DFT results

Q: What does r²SCAN give for the Ba_K defect in orthorhombic CsKZnSn (Amm2) (1/8 substitution) (remark: doubtful)?
A: The ΔE_sub is -0.25 eV.

Q: What does r²SCAN+rVV10+SOC give for the Sb_Te defect (next to 2 Cd and 2 Zn) in tetragonal CdZn3Te4 (P-4m2) (1/16 substitution)?
A: The ΔE_sub is 1.45 eV.

Task: estimate the HSE06 result for the Nb_Ti defect in tetragonal TiVRu (I4mm) (1/9 substitution).
Answer: ΔE_sub 0.50 eV

Task: estimate the r²SCAN result for the Al_Co defect in trigonal CoPdCuSn (P3m1) (1/9 substitution) (remark: doubtful).
Answer: ΔE_sub -1.41 eV